Simulation summary

## MgSe2Zn (R3m, No. 160), +1.6% (10-10) biaxial strain
DFT-PBEsol results
average volume per atom: 24.6 Å³ per atom

## O6SrTeZr (P312, No. 149), pressurized to 3 GPa
DFT-PBEsol results
electron effective mass: 0.55 m_e